Within HSE06, ZnCs2Cl3F2 [Amm2, No. 38] (remark: doubtful: the cell and its end members may not have kept one structure) is found to have a formation energy referenced to the P4/mmm phases of Cs2ZnF5 and Cs2ZnCl5 of -19.96 meV per atom.